First-principles data

crystal, symmetry, case, theory, remark, total magnetization of the cell [μB]
Co3Ni5, "Pmm2, orthorhombic", "neutral Co vacancy (site 1 of 3), supercell of 32 atoms", PBEsol, doubtful, 30.98